| Crystal | Space group | System | Functional | Average volume per atom [Å³ per atom] |
|---|---|---|---|---|
| C4 Si2 V1 W1 | P3m1 | m/n superlattice, m = 2, n = 2 | PET-MAD-S 1.6 (machine-learned potential) | 11.2 |